{"formula": "amorphous InGaZnO4 with a low mass density of 5.53 g cm⁻³", "case": "O atom (bonded to 2 In, 1 Ga and 1 Zn; 3.26 Å from the defect) at interstitial H (charge -1; as a hydroxyl; nearest metals Ga at 2.4 Å, In at 2.8 Å, In at 2.8 Å, Ga at 2.9 Å and Zn at 2.9 Å)", "xc": "DFT (r2SCAN)", "remark": "such values missed their lab check; a learned potential made the glass; it may ionize in a larger cell; metals trap two of the electrons, and in HSE06 such forms are almost never as stable as charge +1; includes a lasting rearrangement of the glass", "¹⁷O C_Q [MHz]": -2.04, "electric field gradient asymmetry parameter": 0.82}